Simulation summary

Within r²SCAN+D3(BJ), an atomically thin sheet of YCl<sub>3</sub> in C2/m (2-layer) is found to have an average nearest-neighbour interatomic distance of 2.641 Å, a z<sub>max</sub> − z<sub>min</sub> of the atomic positions of 8.963 Å and a mean layer spacing of 5.987 Å. The (11-20) surface of La3LuO6 in P3m1 (3.9 Å film) was studied in DFT-PBE, where its average nearest-neighbour interatomic distance equals 2.188 Å, its slab thickness between the outermost nuclei equals 2.468 Å and its minimum atomic pair distance r<sub>min</sub> equals 2.080 Å. The (11-20) face of Mg<sub>2</sub>NiZnSn<sub>2</sub> in R3m (film thickness 8.7 Å) was studied in DFT-PBEsol, where its average nearest-neighbour interatomic distance equals 2.579 Å, its slab thickness between the outermost nuclei equals 6.838 Å and its minimum atomic pair distance r<sub>min</sub> equals 2.478 Å. Within DFT-PBE, the (001) face of NiAl<sub>4</sub> in I4/m (film thickness 9.7 Å) is found to have an average nearest-neighbour interatomic distance of 2.497 Å, a slab thickness between the outermost nuclei of 8.611 Å and a minimum atomic pair distance r<sub>min</sub> of 2.477 Å. The (100) surface of MoGeSi in Pnma (12.4 Å film) was studied in DFT-PBEsol, where its average nearest-neighbour interatomic distance equals 2.521 Å, its slab thickness between the outermost nuclei equals 11.28 Å and its minimum atomic pair distance r<sub>min</sub> equals 2.470 Å. Within DFT-r2SCAN, the (100) surface of BaTeS2 in P-421m (7.2 Å film) is found to have an average nearest-neighbour interatomic distance of 2.612 Å, a slab thickness between the outermost nuclei of 6.272 Å and a minimum atomic pair distance r<sub>min</sub> of 2.386 Å. Within DFT-PBEsol, the (11-20) surface of YScIn2N4 in R-3m (5.0 Å film) is found to have an average nearest-neighbour interatomic distance of 2.211 Å, a slab thickness between the outermost nuclei of 3.380 Å and a minimum atomic pair distance r<sub>min</sub> of 2.072 Å. An atomically thin sheet of ordered GaTe<sub>0.5</sub>Se<sub>0.5</sub> in P6<sub>3</sub>mc (3-layer) was studied in PBE+D3(BJ), where its average nearest-neighbour interatomic distance equals 2.518 Å, its z<sub>max</sub> − z<sub>min</sub> of the atomic positions equals 21.25 Å and its mean layer spacing equals 8.168 Å. Within DFT-PBEsol, the (10-10) face of PdAu in R-3m (film thickness 4.1 Å) is found to have an average nearest-neighbour interatomic distance of 2.701 Å, a slab thickness between the outermost nuclei of 2.669 Å and a minimum atomic pair distance r<sub>min</sub> of 2.667 Å. Within PBE+D3(BJ), a sheet of CuSnO2 in P4mm (3 layers) is found to have an average nearest-neighbour interatomic distance of 2.030 Å, a z<sub>max</sub> − z<sub>min</sub> of the atomic positions of 9.936 Å and a mean layer spacing of 4.205 Å. The (110) face of Cu<sub>4</sub>Zn in I4/m (film thickness 12.3 Å) was studied in DFT-PBE, where its average nearest-neighbour interatomic distance equals 2.527 Å, its slab thickness between the outermost nuclei equals 11.19 Å and its minimum atomic pair distance r<sub>min</sub> equals 2.467 Å. Within DFT-PBEsol, the (010) face of LaYSc<sub>2</sub>O<sub>6</sub> in Cm (film thickness 5.2 Å) is found to have an average nearest-neighbour interatomic distance of 2.030 Å, a slab thickness between the outermost nuclei of 4.132 Å and a minimum atomic pair distance r<sub>min</sub> of 1.850 Å. Within DFT-PBE, the (010) face of LaTiSi<sub>2</sub> in Pmc2<sub>1</sub> (film thickness 18.9 Å) is found to have an average nearest-neighbour interatomic distance of 2.618 Å, a slab thickness between the outermost nuclei of 17.26 Å and a minimum atomic pair distance r<sub>min</sub> of 2.387 Å. Within r²SCAN+D3(BJ), an atomically thin sheet of MoSTe in R3m (2-layer) is found to have an average nearest-neighbour interatomic distance of 2.520 Å, a z<sub>max</sub> − z<sub>min</sub> of the atomic positions of 10.02 Å and a mean layer spacing of 6.662 Å. Within DFT (LDA), the (10-10) face of RbFeMo<sub>2</sub>O<sub>8</sub> in P-3m1 (film thickness 14.6 Å) is found to have an average nearest-neighbour interatomic distance of 1.822 Å, a slab thickness between the outermost nuclei of 12.42 Å and a minimum atomic pair distance r<sub>min</sub> of 1.645 Å. Within DFT-PBEsol, the (10-10) face of NiAs-type VP in P6<sub>3</sub>/mmc (film thickness 5.4 Å) is found to have an average nearest-neighbour interatomic distance of 2.333 Å, a slab thickness between the outermost nuclei of 4.608 Å and a minimum atomic pair distance r<sub>min</sub> of 2.319 Å. Within DFT-PBEsol, the (11-20) face of Be<sub>2</sub>BiI in P3m1 (film thickness 6.2 Å) (remark: doubtful: the cells may differ in a second way, such as a distortion that only some of them made, so their differences needn't come from the stated change) is found to have an average nearest-neighbour interatomic distance of 2.290 Å, a slab thickness between the outermost nuclei of 4.052 Å and a minimum atomic pair distance r<sub>min</sub> of 2.096 Å. Within DFT-PBE, the (110) face of TiSnS<sub>4</sub> in Imma (film thickness 10.2 Å) is found to have an average nearest-neighbour interatomic distance of 2.396 Å, a slab thickness between the outermost nuclei of 8.439 Å and a minimum atomic pair distance r<sub>min</sub> of 2.290 Å. The (110) face of vacancy-ordered double perovskite Cs<sub>2</sub>WCl<sub>6</sub> (film thickness 3.6 Å) was studied in DFT-r2SCAN, where its average nearest-neighbour interatomic distance equals 2.622 Å, its slab thickness between the outermost nuclei equals 3.379 Å and its minimum atomic pair distance r<sub>min</sub> equals 2.382 Å. Within DFT-PBEsol, the (100) surface of Pt2GeSi in Pmma (9.8 Å film) is found to have an average nearest-neighbour interatomic distance of 2.454 Å, a slab thickness between the outermost nuclei of 7.633 Å and a minimum atomic pair distance r<sub>min</sub> of 2.408 Å. Within DFT-r2SCAN, the (010) face of Na<sub>2</sub>LiRh<sub>3</sub>O<sub>6</sub> in C2/m (film thickness 14.1 Å) is found to have an average nearest-neighbour interatomic distance of 2.079 Å, a slab thickness between the outermost nuclei of 12.62 Å and a minimum atomic pair distance r<sub>min</sub> of 1.971 Å. The (11-20) face of w-InN (film thickness 5.2 Å) was studied in DFT (LDA), where its average nearest-neighbour interatomic distance equals 2.066 Å, its slab thickness between the outermost nuclei equals 3.562 Å and its minimum atomic pair distance r<sub>min</sub> equals 2.040 Å. The (11-20) face of Ti<sub>4</sub>C<sub>3</sub>N in R-3m (film thickness 6.1 Å) was studied in DFT-PBE, where its average nearest-neighbour interatomic distance equals 2.005 Å, its slab thickness between the outermost nuclei equals 4.537 Å and its minimum atomic pair distance r<sub>min</sub> equals 1.978 Å. The (100) face of MoMn in Cmmm (film thickness 7.8 Å) was studied in DFT-PBE, where its average nearest-neighbour interatomic distance equals 2.538 Å, its slab thickness between the outermost nuclei equals 6.381 Å and its minimum atomic pair distance r<sub>min</sub> equals 2.456 Å.